α-cristobalite SiO2(101) slab with single (Q3) silanols at a coverage of 4.9 nm⁻², Sb atom (in C6H18ClInSbSi2; bonded to 2 Si and In) of the adsorbed product of the step O-InCl2* + Sb(SiMe3)3 → O-InCl(Sb(SiMe3)2)* + SiMe3Cl (earlier: InCl3 monomer binds at O-H and loses Cl as HCl), adsorption density 0.61 nm⁻² by HSE06 ΔSCF on r2SCAN+rVV10 geometries (remark: not checked against measurements; the product may have lower forms; less sure, as electrons probably drifted into a level that the hole pulls down) → core-level Sb 3d5/2 binding-energy shift (relative to Sb bonded to 3 Si in gaseous Sb(SiMe3)3) 0.63 eV